DFT results

[AMSET (on r2SCAN's bands)] BiZn2BF4 (I-4), wavelength: 580, thickness: 600, diameter: 10, bias: 0.5, gap: HSE06, bands: semilocal: electron mobility in the photodiode = 56.0 cm²/(V s), hole mobility in the photodiode = 0.5 cm²/(V s)
[AMSET (on r2SCAN's bands)] Y3O3N (R-3m), wavelength: 266, thickness: 1000, diameter: 30, bias: 2, gap: HSE06, bands: semilocal: electron mobility in the photodiode = 73.9 cm²/(V s), hole mobility in the photodiode = 21.0 cm²/(V s)
[AMSET (on HSE06's bands)] monoclinic HfO2 (P21/c), wavelength: 213, thickness: 1200, diameter: 40, bias: 3, gap: HSE06, bands: hse06: electron mobility in the photodiode = 26.4 cm²/(V s), hole mobility in the photodiode = 11.0 cm²/(V s)
[AMSET (on r2SCAN's bands)] KCaH3 (Pnma), wavelength: 193, thickness: 2000, diameter: 80, bias: 5, gap: HSE06, bands: semilocal: electron mobility in the photodiode = 31.2 cm²/(V s), hole mobility in the photodiode = 0.6 cm²/(V s)
[AMSET (on r2SCAN's bands)] PbGa2O5 (Cmcm), wavelength: 355, thickness: 2000, diameter: 80, bias: 5, gap: HSE06, bands: semilocal, permittivity: 15 (remark: with an input set by hand): electron mobility in the photodiode = 147.8 cm²/(V s), hole mobility in the photodiode = 8.3 cm²/(V s)
[AMSET (on r2SCAN's bands)] calcium-ferrite-type CaGa2O4, wavelength: 193, thickness: 2000, diameter: 80, bias: 5, gap: HSE06, bands: semilocal: electron mobility in the photodiode = 216.3 cm²/(V s), hole mobility in the photodiode = 7.3 cm²/(V s)
[AMSET (on r2SCAN's bands)] SbAsSe2S (P2_1/c), wavelength: 430, thickness: 500, diameter: 20, bias: 1.2, gap: HSE06, bands: semilocal: electron mobility in the photodiode = 17.3 cm²/(V s), hole mobility in the photodiode = 42.5 cm²/(V s)
[AMSET (on r2SCAN's bands)] Ca2CdO2Cl2 (C2/m): electron mobility in the photodiode = 20.5 cm²/(V s), hole mobility in the photodiode = 1.4 cm²/(V s)